Computed values

When FeNi3 (Pm-3m) is measured, the saturation moment per atom is 1.22 μB (single crystal, 300 K, atomically ordered, volume magnetization).
Task: estimate the r²SCAN result for awaruite (FeNi3).
Answer: magnetization M 1.33 μB per atom

Q: What does BEEF-vdW give for Pt2B (P63/mmc)?
A: The magnetization M is 0.00 μB per atom.

Task: estimate the optB88-vdW result for La3S4 (No. 220).
Answer: magnetization M 0.00 μB per atom

Experimentally, Fe2O3 (R-3c) has a saturation moment per atom of 0.002 μB (α (hematite), in a saturating field, along perpendicular to [111], weak ferromagnetic moment of canted antiferromagnet).
Task: estimate the PBE+U result for alpha-Fe2O3 (No. 167) (remark: in its own antiferromagnetic order).
Answer: magnetization M 0.00 μB per atom